First-principles data

Compound & System & Theory & Remark & EB(Co 2p3/2) (EF = 0, calibrated to one experimental line) [eV] \\
\hline
bare Co(0001) slab & surface Co atom (bonded to 9 Co, and to O of the adsorbate; 0.1 Å above the adsorbate-free surface's top heavy atom; one of 2 alike) beside intact adsorbed acetylacetone (enol), surface coverage 1.19 nm⁻² & RPBE ΔSCF on r²SCAN+rVV10 geometries & its lab check passed, but had no case like this; its calibration, in a metal, may not carry over; about the mean of a spin-split line & 778.09 \\
bare CoSi₂(111) slab whose topmost trilayer is Si–Co–Si & surface Co atom (bonded to 7 Si, and to Hf of the adsorbate; 0.6 Å below the adsorbate-free surface's top heavy atom; one of 3 alike) beside intact adsorbed Hf(NMe2)4, surface coverage 0.91 nm⁻² & RPBE ΔSCF on r²SCAN+rVV10 geometries & its lab check passed, but had no case like this; its calibration, in a metal, may not carry over & 778.44 \\